First-principles data

| compound | case | functional | remark | quadrupole interaction constant C_Q of the ⁷¹Ga nucleus [MHz] |
|---|---|---|---|---|
| amorphous InGaZnO$_{4}$ with a low mass density of 5.24 g cm⁻³ | Ga atom (bonded to 5 O; to 4 O without the defect; 3.75 Å from the defect) at interstitial H (charge -1; as a hydroxyl; nearest metals Zn at 2.6 Å, In at 2.7 Å, In at 2.7 Å, Ga at 3.0 Å and Ga at 3.3 Å) | LAK on r²SCAN geometries | such values missed their lab check; a learned potential made the glass; metals trap two of the electrons, and in HSE06 such forms are almost never as stable as charge +1; includes a lasting rearrangement of the glass | 16.2 |
| amorphous-phase Ga$_{2}$O$_{3}$ | Ga atom (bonded to 6 O at 1.90 to 2.09 Å) (the lower in coupling of 2 such), quenched sample no. 1, free of defects | r²SCAN with semicore states | such values missed their lab check; a learned potential made the glass | 8.2 |